First-principles data

Ni2Pt5 in I4/mmm, +1.5% strain along the [110] axis, no transverse cell relaxation by PBEsol+DMFT → largest lasting moment of a d shell in the paramagnet 0.371 μB, largest instantaneous moment of a d shell 1.044 μB, mass enhancement of the quasiparticles 1.436
MnZn in P4/mmm, at the lattice parameters of MnAl by PBEsol+DMFT → largest lasting moment of a d shell in the paramagnet 3.069 μB, largest instantaneous moment of a d shell 3.301 μB
Mn5Co6Ge in Immm, -2% uniaxial strain along [001] by PBEsol+DMFT → largest lasting moment of a d shell in the paramagnet 3.222 μB, largest instantaneous moment of a d shell 3.452 μB
Co4GaMn3 in P4/mmm by PBEsol+DMFT → largest lasting moment of a d shell in the paramagnet 3.295 μB, largest instantaneous moment of a d shell 3.505 μB
C2N3Ti5 in Immm, +1.5% (001) biaxial strain by PBEsol+DMFT → largest lasting moment of a d shell in the paramagnet 0.109 μB, largest instantaneous moment of a d shell 1.472 μB, mass enhancement of the quasiparticles 1.149
AgAlCuMn in F-43m, -1% (001) biaxial strain by PBEsol+DMFT → largest lasting moment of a d shell in the paramagnet 3.478 μB, largest instantaneous moment of a d shell 3.618 μB
GeMn4Si3Sr2 in Amm2, at p = 6 GPa by PBEsol+DMFT → largest lasting moment of a d shell in the paramagnet 1.902 μB, largest instantaneous moment of a d shell 2.591 μB
MoWS3Se in R3m by PBEsol+DMFT → largest lasting moment of a d shell in the paramagnet 0.000 μB, largest instantaneous moment of a d shell 1.739 μB
Cr2HfN5Ti2 in R3m, -3.6% (10-10) biaxial strain, out-of-plane dimension fixed by PBEsol+DMFT → largest lasting moment of a d shell in the paramagnet 1.927 μB, largest instantaneous moment of a d shell 2.453 μB
Au5Mn in Pmmn, -2.4% (100) biaxial strain by PBEsol+DMFT → largest lasting moment of a d shell in the paramagnet 3.901 μB, largest instantaneous moment of a d shell 3.981 μB
Ta5Nb in P-3m1 by PBEsol+DMFT → largest lasting moment of a d shell in the paramagnet 0.137 μB, largest instantaneous moment of a d shell 1.732 μB, mass enhancement of the quasiparticles 1.020
Fe3Mn2Pd3 in Pmmm, -1.6% (001) biaxial strain by PBEsol+DMFT (remark: not the ground state) → largest lasting moment of a d shell in the paramagnet 3.838 μB, largest instantaneous moment of a d shell 3.943 μB
HfSe6TiV in Cm by PBEsol+DMFT → largest lasting moment of a d shell in the paramagnet 1.187 μB, largest instantaneous moment of a d shell 2.054 μB, mass enhancement of the quasiparticles 1.879
Ag2CdPd4 in Immm by PBEsol+DMFT → largest lasting moment of a d shell in the paramagnet 0.018 μB, largest instantaneous moment of a d shell 0.562 μB, mass enhancement of the quasiparticles 1.017
InNiPt6 in P4/mmm by PBEsol+DMFT → largest lasting moment of a d shell in the paramagnet 0.395 μB, largest instantaneous moment of a d shell 1.046 μB, mass enhancement of the quasiparticles 1.260
F6MgV in Fm-3m by PBEsol+DMFT → largest lasting moment of a d shell in the paramagnet 0.978 μB, largest instantaneous moment of a d shell 1.373 μB